Simulation summary

Nb2AsS10 (P21212, No. 18), orbitals: As Nb S / r2SCAN+D4 / monolayer CBM S(p) fraction: 55 %